Lu5NiPb3 (P63/mcm) | r2SCAN | density: 11.48 g/cm³ | energy above competing phases: 12 meV/atom | cohesive energy: 4.42 eV/atom | states at Fermi level: 0.65 per eV per atom